MgAl2O4 spinel, P_{Al}
functional: DD-RSH-CAM
distance from the P atom to its nearest neighbour, O (charge +2): 1.72 Å
displacement of the P atom from the lattice site (charge +2): 0.00 Å
distance from the P atom to its nearest neighbour, O (charge 0): 1.64 Å
displacement of the P atom from the lattice site (charge 0): 0.29 Å